First-principles data

## OH-terminated α-cristobalite SiO2(101) bearing 4.9 single Si–OH groups per square nanometer, C atom (in a molecule with no bond to the surface; bonded to 3 H and C; one of 3 alike) of intact adsorbed NEt3, at a coverage of 0.61/nm²
r2SCAN ΔSCF on r2SCAN+rVV10 geometries results
remark: not checked against measurements
core-level C 1s binding-energy shift (relative to C bonded to 3 H and C in gaseous NEt3): 0.03 eV
initial-state part of the C 1s shift (relative to C bonded to 3 H and C in gaseous NEt3): 0.75 eV
final-state (screening) part of the C 1s shift (relative to C bonded to 3 H and C in gaseous NEt3): -0.72 eV